Computed values

With AM05, we obtain for Cd1 Mg2 O2 S1 (Cm) (remark: doubtful: it includes the strain energy of another functional's geometry) an enthalpy of mixing ΔH_mix from the P3m1 end members CdMg2O3 and CdMg2S3 of 54.65 meV per atom.